Computed values

We ran r2SCAN meta-GGA on Ti3Pd2Cu (space group Cmmm, #65) and found that its largest spin moment within a sphere is 0.65 μB.
We ran r2SCAN meta-GGA on NbMn3Ga2C2 (space group P3m1, #156) and found that its formation energy is -0.23 eV/atom.
When Au5In (space group R32) is calculated with r2SCAN meta-GGA, the computed band gap is 0.00 eV.
When Tl3Bi2ScS6 (space group C2/m, #12) is calculated with r2SCAN+rVV10, the nearest neighbours (Sc–S) is 2.62 Å, the nearest neighbours (Bi–S) is 2.81 Å and the nearest neighbours (Tl–S) is 3.14 Å.